RPA run on AlB2-type NbB2 [P6/mmm, no. 191], using the r²SCAN-relaxed structure finished: E_form = -0.74 eV/atom [lab value: formation enthalpy -251.2 kJ/mol (298 K)]